Computed values

r2SCAN on r2SCAN+rVV10 geometries gives a surface Mo atom (bonded to 10 Mo, and to W of the adsorbate; level with the adsorbate-free surface's top heavy atom; one of 2 alike) beside the adsorbed product of the step WF4* → WF3* + F* (earlier: WF6 dissociates at its bond to F, then the fragment gives F to the face) on pristine molybdenum (110) substrate (adsorption density 0.89 nm⁻²) (remark: the product may have lower forms) a Mo Bader charge (ground state) of 0.01 e and a final-state partial charge on Mo from Bader analysis, including the charge of the core hole of -0.48 e.